First-principles data

scalar-relativistic r2SCAN gives the isolated neutral Cl–Cr diatomic system (lowest-energy spin-unrestricted solution found) an expectation value of S² (0.5 Å apart) of 0.75, an expectation value of S² (0.6 Å apart) of 0.76, an expectation value of S² (0.7 Å apart) of 0.75, an expectation value of S² (0.8 Å apart) of 3.76, an expectation value of S² (0.9 Å apart) of 3.76 and an expectation value of S² (1 Å apart) of 3.76.
DD-r2SCAN gives a Zn antisite on the In site in InGaZnO₄ (No. 10) (with an ordered cation distribution, In sublattice site surrounded by 6 O at 2.19 Å on average, net spin moment 2 μB when the charge is +1 and 1 μB when it is 0) (remark: from an extrapolated curve; such barriers missed their lab check, and real ones can be far lower) a classical capture barrier from the configuration-coordinate curves (electron capture at charge +1) of 0.73 eV, a Marcus capture barrier (electron capture at charge +1) of 1.11 eV, a classical capture barrier from the configuration-coordinate curves (hole capture at charge 0) of 0.01 eV and a Marcus capture barrier (hole capture at charge 0) of 0.05 eV.
HSE06 hybrid DFT predicts that Alᵢ diffusion in α-quartz SiO₂ (No. 154) (path: the lowest for long-range travel along one line, charge +3) (remark: a rival form or path lies close; not checked against measurements) has a migration volume (positive if pressure raises the barrier) of -9.0 Å³, a slope of the migration barrier with tensile biaxial strain in the (001) plane of -1 meV/%, a slope of the migration barrier with tensile strain under uniaxial stress along [100] (minimum over orientations) of -15 meV/% and a slope of the migration barrier with tensile strain under uniaxial stress along [100] (maximum over orientations) of 18 meV/%.
DFT (PBEsol) gives Hf₂Hg (No. 139) (r2SCAN-optimized geometry) (remark: the lattice has imaginary phonons at 295 K in one or more functionals) a ballistic conductance per area (across the (001) plane) of 0.487 ×10¹⁵ S/m², a ballistic conductance per area (across the (100) plane) of 0.601 ×10¹⁵ S/m², a ballistic conductance per area (across the (110) plane) of 0.631 ×10¹⁵ S/m², a ballistic conductance per area (across the (101) plane) of 0.592 ×10¹⁵ S/m² and a ballistic conductance per area (across the (111) plane) of 0.625 ×10¹⁵ S/m².
r2SCAN+rVV10 gives the etch step (*N)SnF3 + HCl(g) → *NH + SnClF3(g) (HCl breaking the last Sn-N back bond; once the site has reacted with 2 HF; Sn in place of the reacting Si atom; the site also has a dative bond to *NH; the site also has a dative bond to *NH2) on β-Si₃N₄(0001) with 6.0 × 10¹⁴ NH₂/cm² and 6.0 × 10¹⁴ NH/cm² (A_cell = 1.50 nm²) (remark: this method missed its lab check on barriers; a higher saddle may lie on the way; the saddle covers only a later part of the step; the saddle covers only part of the step) a reverse barrier (from the adsorbed products) of 1.43 eV.
HSE06 hybrid DFT gives oxygen vacancy in amorphous indium–gallium–zinc oxide (In:Ga:Zn atomic ratio 2:1:2) (mean over samples, EF = E_CBM, vs. ½O₂) (remark: a learned potential made the glass; not checked against measurements) a lowest formation energy plus long-range migration barrier (charge +2) of 3.14 eV.
DFT (PBEsol) gives the Be interstitial in corundum (Al₂O₃) (at the energy minimum of the migration path) (remark: not checked against measurements) a lowest principal value of the elastic dipole (positive if it expands the crystal) (charge +2, Fermi level at the valence band top) of -3.4 eV, a middle principal value of the elastic dipole (positive if it expands the crystal) (charge +2, Fermi level at the valence band top) of -3.4 eV and a highest principal value of the elastic dipole (positive if it expands the crystal) (charge +2, Fermi level at the valence band top) of 26.5 eV.
harmonic transition-state theory on r2SCAN+rVV10//rev-vdW-DF2 gives the surface reaction SiClI₃(a) → SiClI₂(a) + I(a) on the Si termination of hexagonal MoSi₂(101̄1) (remark: the same calculation in rev-vdW-DF2 missed its lab check on barriers; the surface itself rearranges; the saddle has no imaginary mode on a rigid slab) a log10 of the backward rate constant in s⁻¹ (300 °C, per site at unit coverages) of -4.5.
PBEsol (partly with r2SCAN force constants) + T-matrix and Boltzmann transport gives Bi at a substitutional site in C (No. 227) (1×10²⁰ cm⁻³ of defects in the +1 charge state, neglecting phonon-carrier scattering) (remark: the same calculation in r2SCAN missed its lab check on dopants that give free carriers; from a small supercell, whose images affect the defect strongly) a lattice thermal conductivity at 300 K (with only the defect's mass change) of 488 W/(m K) and a lattice thermal conductivity at 300 K (with only the defect's force-constant change) of 866 W/(m K).
HSE06 on r2SCAN geometries predicts that C dopant at an Si lattice site, 1/2⟨110⟩{001} Lomer edge dislocation, in Si (No. 227) (Burgers vector 1/2⟨110⟩, line along ⟨110⟩, glide plane (001), core structure: 5/7 ring, one defect per 15.4 Å of line) (remark: not checked against measurements; the crystal between the cell's cores is strongly sheared) has a most stable charge state (at the core, Fermi level at mid-gap) of 0.00 e and a most stable charge state (in the bulk, Fermi level at mid-gap) of 0.00 e.
DD-PBE0 gives amorphous In-Zn-O (In:Zn = 1:3) containing one interstitial O₂ molecule (next to a void, where at charge 0 it settles as triplet-state O₂, both O atoms lacking metal bonds, Fermi level at the bottom of the conduction band, O₂ gas as the reference state) (remark: a learned potential made the glass; not checked against measurements, and a related check on crystals missed; without dispersion; one site in one model) a formation energy (charge 0) of 1.37 eV, a formation energy (charge -1) of 0.76 eV and a formation energy (charge -2) of 0.09 eV.
scalar-relativistic LDA gives the isolated neutral O–Cl diatomic system (b = 0 trajectory on the lowest electronic state found, as a function of relative translational energy) (remark: not checked against measurements) a distance of closest approach (at 1000 eV) of 0.3355 Å and a distance of closest approach (at 3000 eV) of 0.2045 Å.